DFT results

Formula  Symmetry  Method  Result
double perovskite Sr2NdSbO6  -  r2SCAN meta-GGA  modulus of the antimony nuclear quadrupole coupling e²Qq/h 15.6 MHz; frequency of the uppermost Sb NQR line 4.13 MHz
Sr2Ni3CuAs4  P-4m2  r2SCAN meta-GGA  modulus of the copper nuclear quadrupole coupling e²Qq/h 3.31 MHz; frequency of the uppermost Cu NQR line 1.65 MHz
La2Rh3PdGa4  P-4m2  r2SCAN meta-GGA  modulus of the palladium nuclear quadrupole coupling e²Qq/h 122 MHz; frequency of the uppermost Pd NQR line 36.7 MHz
LaCo2SiP  I4mm  r2SCAN meta-GGA  modulus of the cobalt nuclear quadrupole coupling e²Qq/h 28.2 MHz; frequency of the uppermost Co NQR line 6.04 MHz; Si-site V_zz 4.61 ×10²¹ V/m²; electric field gradient asymmetry η at the silicon nucleus 0.00; P-site V_zz 5.07 ×10²¹ V/m²; electric field gradient asymmetry η at the phosphorus nucleus 0.00
MgAgSb  I-4c2  r2SCAN meta-GGA  modulus of the antimony nuclear quadrupole coupling e²Qq/h 89.5 MHz; frequency of the uppermost Sb NQR line 26.6 MHz
CaCu2AlS4  I-42m  r2SCAN meta-GGA  modulus of the copper nuclear quadrupole coupling e²Qq/h 10.8 MHz; frequency of the uppermost Cu NQR line 5.41 MHz; Al-site V_zz 0.19 ×10²¹ V/m²; electric field gradient asymmetry η at the aluminum nucleus 0.00; modulus of the aluminum nuclear quadrupole coupling e²Qq/h 0.663 MHz; frequency of the uppermost Al NQR line 0.199 MHz
Cs2PdI2Cl2  Pmm2  r²SCAN+rVV10  modulus of the chlorine nuclear quadrupole coupling e²Qq/h 30.3 MHz; frequency of the uppermost Cl NQR line 15.3 MHz
SrCaV(PO4)2  P-1  r²SCAN+U  modulus of the calcium nuclear quadrupole coupling e²Qq/h 2.38 MHz; frequency of the uppermost Ca NQR line 0.506 MHz; V-site V_zz 4.00 ×10²¹ V/m²; electric field gradient asymmetry η at the vanadium nucleus 0.43; modulus of the vanadium nuclear quadrupole coupling e²Qq/h 5.02 MHz; frequency of the uppermost V NQR line 1.06 MHz
Ba5P2OS  Cmc2_1  r²SCAN+rVV10  modulus of the sulfur nuclear quadrupole coupling e²Qq/h 1.01 MHz; frequency of the uppermost S NQR line 0.518 MHz
KLiZnH4  P6_3  r2SCAN meta-GGA  modulus of the lithium nuclear quadrupole coupling e²Qq/h 0.063 MHz; frequency of the uppermost Li NQR line 0.032 MHz; Zn-site V_zz 1.30 ×10²¹ V/m²; electric field gradient asymmetry η at the zinc nucleus 0.00; modulus of the zinc nuclear quadrupole coupling e²Qq/h 3.85 MHz; frequency of the uppermost Zn NQR line 1.15 MHz
Mg3Pt2AuGa3  P-62m  r2SCAN meta-GGA  modulus of the gallium nuclear quadrupole coupling e²Qq/h 28.9 MHz; frequency of the uppermost Ga NQR line 14.6 MHz
Ca3Zn2Ge2  C2/m  r2SCAN meta-GGA  modulus of the germanium nuclear quadrupole coupling e²Qq/h 68.6 MHz; frequency of the uppermost Ge NQR line 11.4 MHz